First-principles data

transition-state theory on HSE06-D3(BJ)//r2SCAN+rVV10 run on amorphous SiO2 with 4.1 OH per nm², reaction O-[C5H13O2Si]* + Hf(NMe2)4 → O-Hf(NMe2)3* + [C5H13O2Si]NMe2 (Hf(NMe2)4 = tetrakis(dimethylamido)hafnium) at a full inhibitor layer of trimethoxy(propyl)silane (bound by Si(nPr)(OMe)3 + H* → SiC5H13O2* + CH4O; 2.8 per nm²), 1.45 nm² cell, gas at 10 Pa (remark: not checked against measurements; one patch of a glass that a learned potential made; the slab has a lower form; with estimated vibrations) finished: log10 of the net turnover frequency in s⁻¹ at 150 °C, neglecting competing reactions = -34.3, log10 of the net turnover frequency in s⁻¹ at 250 °C, neglecting competing reactions = -28.8, log10 of the net turnover frequency in s⁻¹ at 350 °C, neglecting competing reactions = -25.0